| Formula | Symmetry | Functional | E$_{f}$ [eV/atom] |
|---|---|---|---|
| sodium barium tin chloride (Na$_{2}$BaSnCl$_{6}$) | R3, no. 146 | GGA-PBEsol | -1.82 |